Simulation summary

Compound	Case	Theory	Remark	Result
reduced-density amorphous InGaZnO₄ (ρ = 4.75 g cm⁻³)	O atom (neighbours Zn at 2.05 Å (which has 4 O), Zn at 2.05 Å (4 O), In at 2.10 Å (5 O), In at 2.21 Å (5 O)), defect-free quenched configuration #4, spectral broadening 1 eV, measured ZnO peak used as the energy calibration standard	r2SCAN with a full core hole	such values missed their lab check; a learned potential made the glass	onset of the O K-edge absorption (where the cross-section reaches 0.25 Mb) 531.70 eV; centroid of the O K-edge absorption (over 528 to 548 eV) 538.42 eV; peak energy of the O K-edge absorption (1st of 4 peaks) 534.2 eV; peak energy of the O K-edge absorption (2nd of 4 peaks) 536.2 eV; peak energy of the O K-edge absorption (3rd of 4 peaks) 538.4 eV; peak energy of the O K-edge absorption (4th of 4 peaks) 545.8 eV
amorphous In-Ga-Zn oxide (In:Ga:Zn = 10:1:1)	O atom (neighbours In at 2.10 Å (which has 5 O), In at 2.18 Å (5 O), In at 2.18 Å (5 O), In at 2.52 Å (6 O)), defect-free, quenched sample 3, 1 eV broadening, energy scale calibrated to ZnO's measured peak	r2SCAN with a full core hole	such values missed their lab check; a learned potential made the glass	onset of the O K-edge absorption (where the cross-section reaches 0.25 Mb) 531.54 eV; centroid of the O K-edge absorption (over 528 to 548 eV) 538.36 eV; peak energy of the O K-edge absorption (1st of 4 peaks) 533.2 eV; peak energy of the O K-edge absorption (2nd of 4 peaks) 535.9 eV; peak energy of the O K-edge absorption (3rd of 4 peaks) 537.4 eV; peak energy of the O K-edge absorption (4th of 4 peaks) 544.6 eV
a-In–Ga–Zn–O with cation ratio In:Ga:Zn = 1:3:2	O atom (neighbours Ga at 1.91 Å (which has 4 O), Ga at 1.95 Å (4 O), Zn at 2.01 Å (4 O), In at 2.29 Å (5 O); 2.62 Å from the defect) at an O vacancy (charge 0; the missing O was bonded to 2 In, 1 Ga and 1 Zn; nearest metals In at 1.4 Å, Ga at 1.6 Å, In at 2.5 Å, Zn at 2.6 Å and Ga at 3.7 Å), broadening width 1 eV, energies corrected to reproduce the experimental peak in ZnO	r2SCAN with a full core hole	such values missed their lab check; a learned potential made the glass	onset of the O K-edge absorption (where the cross-section reaches 0.25 Mb) 532.49 eV; centroid of the O K-edge absorption (over 528 to 548 eV) 538.63 eV; peak energy of the O K-edge absorption (1st of 2 peaks) 534.8 eV; peak energy of the O K-edge absorption (2nd of 2 peaks) 537.4 eV
amorphous In-Zn-O with In:Zn = 1:3	O atom (neighbours Zn at 1.98 Å (which has 4 O), Zn at 2.00 Å (4 O), Zn at 2.06 Å (4 O), Zn at 2.09 Å (4 O)), defect-free quenched configuration #1, spectral broadening 1 eV, measured ZnO peak used as the energy calibration standard	r2SCAN with half a core hole	such values missed their lab check; a learned potential made the glass	onset of the O K-edge absorption (where the cross-section reaches 0.25 Mb) 531.87 eV; centroid of the O K-edge absorption (over 528 to 548 eV) 538.51 eV; peak energy of the O K-edge absorption (1st of 3 peaks) 534.3 eV; peak energy of the O K-edge absorption (2nd of 3 peaks) 538.7 eV; peak energy of the O K-edge absorption (3rd of 3 peaks) 542.9 eV
a-In–Ga–Zn–O with cation ratio In:Ga:Zn = 5:1:3	O atom (neighbours Ga at 1.85 Å (which has 4 O), Ga at 1.86 Å (4 O), In at 2.20 Å (6 O)), defect-free quenched configuration #2, spectral broadening 1 eV, measured ZnO peak used as the energy calibration standard	r2SCAN with half a core hole	such values missed their lab check; a learned potential made the glass	onset of the O K-edge absorption (where the cross-section reaches 0.25 Mb) 532.20 eV; centroid of the O K-edge absorption (over 528 to 548 eV) 538.91 eV; peak energy of the O K-edge absorption (1st of 2 peaks) 537.6 eV; peak energy of the O K-edge absorption (2nd of 2 peaks) 546.1 eV
non-crystalline Ga₂O₃	O atom (neighbours Ga at 1.85 Å (which has 4 O), Ga at 1.95 Å (6 O), Ga at 2.00 Å (6 O)), defect-free quenched configuration #2, spectral broadening 1 eV, measured ZnO peak used as the energy calibration standard	LAK with a full core hole on r2SCAN geometries	such values missed their lab check; a learned potential made the glass	onset of the O K-edge absorption (where the cross-section reaches 0.25 Mb) 532.71 eV; centroid of the O K-edge absorption (over 528 to 548 eV) 538.68 eV; peak energy of the O K-edge absorption (1st of 3 peaks) 534.4 eV; peak energy of the O K-edge absorption (2nd of 3 peaks) 537.6 eV; peak energy of the O K-edge absorption (3rd of 3 peaks) 539.2 eV
amorphous In-Ga-Zn oxide (In:Ga:Zn = 4:2:3)	O atom (of a hydroxyl; neighbours In at 2.23 Å (which has 5 O), In at 2.26 Å (6 O), In at 2.31 Å (5 O); H at 0.995 Å; 1.0 Å from the defect) at interstitial H (charge +1; as a hydroxyl; nearest metals In at 2.6 Å, In at 2.6 Å, In at 2.7 Å, Ga at 2.8 Å and In at 3.0 Å), 1 eV broadening, energy scale calibrated to ZnO's measured peak	r2SCAN with a full core hole	such values missed their lab check; a learned potential made the glass	onset of the O K-edge absorption (where the cross-section reaches 0.25 Mb) 533.09 eV; centroid of the O K-edge absorption (over 528 to 548 eV) 539.30 eV; peak energy of the O K-edge absorption (1st of 3 peaks) 534.3 eV; peak energy of the O K-edge absorption (2nd of 3 peaks) 537.5 eV; peak energy of the O K-edge absorption (3rd of 3 peaks) 545.3 eV
a-In–Ga–Zn–O with cation ratio In:Ga:Zn = 2:1:1	O atom (neighbours Ga at 1.83 Å (which has 4 O), Zn at 1.92 Å (4 O), In at 2.17 Å (5 O), In at 2.63 Å (6 O); 2.9 Å from the defect) at an O vacancy (charge +2; the missing O was bonded to 2 In and 1 Ga; nearest metals In at 2.3 Å, Ga at 2.4 Å, In at 2.4 Å, In at 2.7 Å and Ga at 3.5 Å), broadening width 1 eV, energies corrected to reproduce the experimental peak in ZnO	LAK with a full core hole on r2SCAN geometries	such values missed their lab check; a learned potential made the glass; includes a lasting rearrangement of the glass	onset of the O K-edge absorption (where the cross-section reaches 0.25 Mb) 531.90 eV; centroid of the O K-edge absorption (over 528 to 548 eV) 538.49 eV; peak energy of the O K-edge absorption (1st of 3 peaks) 533.6 eV; peak energy of the O K-edge absorption (2nd of 3 peaks) 535.9 eV; peak energy of the O K-edge absorption (3rd of 3 peaks) 542.3 eV
amorphous In-Ga-O with In:Ga = 1:1	hydroxyl's O at interstitial H (charge +1)	r2SCAN with half a core hole	such values missed their lab check; a learned potential made the glass; some sites include a lasting rearrangement of the glass	onset of the O K-edge absorption (where the cross-section reaches 0.25 Mb, with 1 eV broadening, calibrated to ZnO's measured peak, mean over the 3 sites where it's bonded to 3 In) 533.30 eV; onset of the O K-edge absorption (where the cross-section reaches 0.25 Mb, with 1 eV broadening, calibrated to ZnO's measured peak, mean over the 4 sites where it's bonded to 1 In and 1 Ga) 532.99 eV; centroid of the O K-edge absorption (over 528 to 548 eV, with 1 eV broadening, calibrated to ZnO's measured peak, mean over 16 sites) 540.17 eV; centroid of the O K-edge absorption (over 528 to 548 eV, with 1 eV broadening, calibrated to ZnO's measured peak, lowest of 16 sites) 539.59 eV; centroid of the O K-edge absorption (over 528 to 548 eV, with 1 eV broadening, calibrated to ZnO's measured peak, highest of 16 sites) 540.56 eV; scatter (1σ) of the centroid of the O K-edge absorption (over 16 sites) 0.30 eV
amorphous In-Ga-Zn oxide (In:Ga:Zn = 1:2:1)	O atom (of those within 4 Å) whose 1s level changes most at an O vacancy (charge 0)	r2SCAN with a full core hole	such values missed their lab check; a learned potential made the glass; some sites include a lasting rearrangement of the glass	onset of the O K-edge absorption (where the cross-section reaches 0.25 Mb, with 1 eV broadening, calibrated to ZnO's measured peak, mean over 16 sites) 531.94 eV; onset of the O K-edge absorption (where the cross-section reaches 0.25 Mb, with 1 eV broadening, calibrated to ZnO's measured peak, lowest of 16 sites) 530.54 eV; onset of the O K-edge absorption (where the cross-section reaches 0.25 Mb, with 1 eV broadening, calibrated to ZnO's measured peak, highest of 16 sites) 532.85 eV; scatter (1σ) of the onset of the O K-edge absorption (over 16 sites) 0.63 eV; onset of the O K-edge absorption (where the cross-section reaches 0.25 Mb, with 1 eV broadening, calibrated to ZnO's measured peak, mean over the 4 sites where it's bonded to 2 Ga and 1 Zn) 532.31 eV; onset of the O K-edge absorption (where the cross-section reaches 0.25 Mb, with 1 eV broadening, calibrated to ZnO's measured peak, mean over the 4 sites where it's bonded to 1 In, 1 Ga and 1 Zn) 531.71 eV
a-In–Ga–Zn–O with cation ratio In:Ga:Zn = 2:1:2	O atom (neighbours Ga at 1.82 Å (which has 4 O), Zn at 2.01 Å (4 O), In at 2.08 Å (4 O); 2.77 Å from the defect) at an O vacancy (charge +2; the missing O was bonded to 1 Ga and 3 Zn; nearest metals Ga at 2.1 Å, Zn at 2.2 Å, Zn at 2.3 Å, Zn at 2.7 Å and Zn at 3.2 Å), broadening width 1 eV, energies corrected to reproduce the experimental peak in ZnO	LAK with a full core hole on r2SCAN geometries	such values missed their lab check; a learned potential made the glass; includes a lasting rearrangement of the glass	onset of the O K-edge absorption (where the cross-section reaches 0.25 Mb) 531.39 eV; centroid of the O K-edge absorption (over 528 to 548 eV) 538.48 eV; peak energy of the O K-edge absorption (1st of 3 peaks) 533.1 eV; peak energy of the O K-edge absorption (2nd of 3 peaks) 536.6 eV; peak energy of the O K-edge absorption (3rd of 3 peaks) 543.6 eV
a-In–Ga–Zn–O with cation ratio In:Ga:Zn = 1:1:4	O atom (neighbours Ga at 1.82 Å (which has 4 O), Zn at 1.98 Å (4 O), Zn at 2.04 Å (4 O), Zn at 2.13 Å (5 O)), defect-free quenched configuration #3, spectral broadening 1 eV, measured ZnO peak used as the energy calibration standard	r2SCAN with half a core hole	such values missed their lab check; a learned potential made the glass	onset of the O K-edge absorption (where the cross-section reaches 0.25 Mb) 532.32 eV; centroid of the O K-edge absorption (over 528 to 548 eV) 539.14 eV; peak energy of the O K-edge absorption (1st of 3 peaks) 535.9 eV; peak energy of the O K-edge absorption (2nd of 3 peaks) 538.6 eV; peak energy of the O K-edge absorption (3rd of 3 peaks) 547.4 eV
a-In–Ga–Zn–O with cation ratio In:Ga:Zn = 4:1:1	O atom (neighbours In at 2.06 Å (which has 5 O), In at 2.10 Å (5 O), In at 2.13 Å (5 O); 2.61 Å from the defect) at an O vacancy (charge 0; the missing O was bonded to 2 In and 2 Ga; nearest metals Ga at 1.5 Å, Ga at 1.7 Å, In at 2.3 Å, In at 2.4 Å and Ga at 3.4 Å), broadening width 1 eV, energies corrected to reproduce the experimental peak in ZnO	r2SCAN with half a core hole	such values missed their lab check; a learned potential made the glass; the structure isn't a minimum in HSE06	onset of the O K-edge absorption (where the cross-section reaches 0.25 Mb) 530.89 eV; centroid of the O K-edge absorption (over 528 to 548 eV) 538.21 eV; peak energy of the O K-edge absorption (1st of 2 peaks) 533.5 eV; peak energy of the O K-edge absorption (2nd of 2 peaks) 538.0 eV
amorphous In-Ga oxide (In:Ga = 3:1)	O atom (neighbours Ga at 1.82 Å (which has 4 O), In at 2.08 Å (5 O), In at 2.13 Å (5 O)), defect-free, quenched sample 3, 1 eV broadening, energy scale calibrated to ZnO's measured peak	r2SCAN with half a core hole	such values missed their lab check; a learned potential made the glass	onset of the O K-edge absorption (where the cross-section reaches 0.25 Mb) 531.51 eV; centroid of the O K-edge absorption (over 528 to 548 eV) 538.83 eV; peak energy of the O K-edge absorption (1st of 3 peaks) 533.1 eV; peak energy of the O K-edge absorption (2nd of 3 peaks) 534.7 eV; peak energy of the O K-edge absorption (3rd of 3 peaks) 540.1 eV
a-In–Ga–Zn–O with cation ratio In:Ga:Zn = 3:1:1	O atom (neighbours In at 2.12 Å (which has 6 O), In at 2.19 Å (5 O), In at 2.20 Å (6 O), In at 2.25 Å (6 O)), defect-free quenched configuration #3, spectral broadening 1 eV, measured ZnO peak used as the energy calibration standard	r2SCAN with a full core hole	such values missed their lab check; a learned potential made the glass	onset of the O K-edge absorption (where the cross-section reaches 0.25 Mb) 531.87 eV; centroid of the O K-edge absorption (over 528 to 548 eV) 538.24 eV; peak energy of the O K-edge absorption (1st of 2 peaks) 533.5 eV; peak energy of the O K-edge absorption (2nd of 2 peaks) 538.7 eV
amorphous In-Zn oxide (In:Zn = 1:1)	O atom (neighbours Zn at 2.00 Å (which has 4 O), Zn at 2.01 Å (4 O), In at 2.09 Å (5 O), In at 2.25 Å (6 O)), defect-free, quenched sample 4, 1 eV broadening, energy scale calibrated to ZnO's measured peak	r2SCAN with half a core hole	such values missed their lab check; a learned potential made the glass	onset of the O K-edge absorption (where the cross-section reaches 0.25 Mb) 531.65 eV; centroid of the O K-edge absorption (over 528 to 548 eV) 538.53 eV; peak energy of the O K-edge absorption (1st of 3 peaks) 535.2 eV; peak energy of the O K-edge absorption (2nd of 3 peaks) 538.2 eV; peak energy of the O K-edge absorption (3rd of 3 peaks) 545.4 eV